[r2SCAN+rVV10] non-crystalline BaO–ZnO–SiO2 (45 mol% BaO, 32 mol% ZnO, 23 mol% SiO2) (remark: a learned potential made the glass; this method failed its lab check; its conductivities tend to be low): thermal conductivity (Allen-Feldman, 600 K) = 0.496 W m-1 K-1
[r2SCAN+rVV10] non-crystalline Si0.74Y0.26O0.61N0.84 (remark: a learned potential made the glass; this method failed its lab check; its conductivities tend to be low): thermal conductivity (Allen-Feldman, 600 K) = 1.11 W m-1 K-1
[r2SCAN+rVV10] amorphous C56H44 at 2.308 g/cm³ (remark: a learned potential made the glass; the glass is under strong stress; this method failed its lab check; its conductivities tend to be low): thermal conductivity (Allen-Feldman, 600 K) = 2.06 W m-1 K-1
[r2SCAN+rVV10] non-crystalline B35C56H9 (2.450 g/cm3) (remark: a learned potential made the glass; this method failed its lab check; its conductivities tend to be low): thermal conductivity (Allen-Feldman, 600 K) = 2.50 W m-1 K-1
[r2SCAN+rVV10] amorphous As20Sb20Se60 (remark: a learned potential made the glass; this method failed its lab check; its conductivities tend to be low): thermal conductivity (Allen-Feldman, 600 K) = 0.162 W m-1 K-1
[r2SCAN+rVV10] non-crystalline Ge20Si12As5Se63 (at.%) (remark: a learned potential made the glass; this method failed its lab check; its conductivities tend to be low): thermal conductivity (Allen-Feldman, 100 K) = 0.135 W m-1 K-1, thermal conductivity (Allen-Feldman, 150 K) = 0.145 W m-1 K-1, thermal conductivity (Allen-Feldman, 200 K) = 0.149 W m-1 K-1, thermal conductivity (Allen-Feldman, 250 K) = 0.151 W m-1 K-1, thermal conductivity (Allen-Feldman, 400 K) = 0.154 W m-1 K-1, thermal conductivity (Allen-Feldman, 500 K) = 0.155 W m-1 K-1
[r2SCAN+rVV10] amorphous Zn58Ga22W20 oxide (remark: a learned potential made the glass; this method failed its lab check; its conductivities tend to be low): thermal conductivity (Allen-Feldman, 600 K) = 0.680 W m-1 K-1
[r2SCAN+rVV10] non-crystalline In2O3-Ga2O3-SnO2 (molar ratio 41.4:31:27.6) (remark: a learned potential made the glass; this method failed its lab check; its conductivities tend to be low): thermal conductivity (Allen-Feldman, 600 K) = 0.895 W m-1 K-1
[r2SCAN+rVV10] non-crystalline Si12Sb19Te28Se41 (at.%) (remark: a learned potential made the glass; this method failed its lab check; its conductivities tend to be low): thermal conductivity (Allen-Feldman, 600 K) = 0.132 W m-1 K-1
[r2SCAN+rVV10] amorphous Hf72Si28 oxynitride with 50% N (remark: a learned potential made the glass; this method failed its lab check; its conductivities tend to be low): thermal conductivity (Allen-Feldman, 100 K) = 0.345 W m-1 K-1, thermal conductivity (Allen-Feldman, 150 K) = 0.471 W m-1 K-1, thermal conductivity (Allen-Feldman, 200 K) = 0.572 W m-1 K-1, thermal conductivity (Allen-Feldman, 250 K) = 0.650 W m-1 K-1, thermal conductivity (Allen-Feldman, 400 K) = 0.786 W m-1 K-1, thermal conductivity (Allen-Feldman, 500 K) = 0.832 W m-1 K-1
[r2SCAN+rVV10] non-crystalline SnO2–ZnO–Ga2O3 (43.8 mol% SnO2, 43.8 mol% ZnO, 12.4 mol% Ga2O3) (remark: a learned potential made the glass; this method failed its lab check; its conductivities tend to be low): thermal conductivity (Allen-Feldman, 600 K) = 0.954 W m-1 K-1
[r2SCAN+rVV10] non-crystalline ZrO2–TiO2–BaO (50 mol% ZrO2, 40 mol% TiO2, 10 mol% BaO) (remark: a learned potential made the glass; this method failed its lab check; its conductivities tend to be low): thermal conductivity (Allen-Feldman, 600 K) = 1.10 W m-1 K-1